Crystal & Space group & Functional & Remark & Formation energy [eV/atom] \\
\hline
AuBr$_{6}$CuK$_{2}$ & I4/mmm & r2SCAN meta-GGA & - & -1.11 \\
ZnBe4S2Se3 & I-4m2 & SevenNet-l3i5 (machine-learned potential) & - & -0.86 \\
Hf$_{4}$SSe$_{9}$Zr & Cm & optB88-vdW & doubtful: it includes the strain energy of another functional's geometry & -1.48 \\
IrRhV$_{3}$ & Cmcm & r2SCAN meta-GGA & - & -0.33 \\
AlNi$_{2}$Sr$_{2}$ & Immm & r2SCAN meta-GGA & - & -0.17 \\
Pd3Ag2Pb & Cmmm & HSE06 hybrid DFT & doubtful: it includes the strain energy of another functional's geometry & -0.29 \\
N$_{4}$V & P$\bar{1}$ & DFT (PBEsol) & not the ground state & 0.11 \\
Al$_{2}$BaHfO$_{6}$ & R$\bar{3}$ & HSE06 hybrid DFT & - & -3.27 \\
CoRu2Ni2 & I4mm & PET-OMat-S (machine-learned potential) & - & 0.15 \\
LaSbO4 & I41/a & DFT (PBEsol) & - & -2.36 \\
AlCo$_{3}$ & R$\bar{3}$m & DFT (PBEsol) & - & -0.20 \\
AgIn$_{3}$Sb$_{2}$Se$_{2}$ & P$\bar{4}$m2 & HSE06 hybrid DFT & doubtful: it includes the strain energy of another functional's geometry & -0.36 \\
B$_{2}$CrMo & Amm2 & HSE06 hybrid DFT & doubtful: it includes the strain energy of another functional's geometry & -0.24 \\
CrF$_{6}$Zn & R$\bar{3}$ & r2SCAN-L & doubtful: it includes the strain energy of another functional's geometry & -2.52 \\
Al$_{3}$Pt & P6$_{3}$/mmc & OFR2 & - & -0.48 \\
Be$_{2}$Mg$_{3}$Se$_{4}$Te & Imm2 & PET-OMAD-S (machine-learned potential) & - & -0.90 \\
AgCaF$_{4}$ & I4/mcm & SevenNet-l3i5 (machine-learned potential) & - & -2.58 \\
Co2B3 & P63/mmc & RPA@r2SCAN & - & 0.01 \\
NiPt$_{3}$ & P4/nmm & PET-OMat-S (machine-learned potential) & - & -0.02 \\
Co7Ag & Fmm2 & DFT (PBEsol) & - & 0.20 \\
Ca$_{2}$O$_{6}$RhZn & C2/m & DFT (PBEsol) & - & -1.78 \\
TiCoPtAl & F-43m & RPA@PBEsol & doubtful: it includes the strain energy of another functional's geometry & -0.77 \\
Pt7NiGe4 & C2/m & DFT (PBEsol) & - & -0.34 \\
Ag$_{5}$SbSe$_{4}$ & C2/m & DFT (PBEsol) & - & -0.03 \\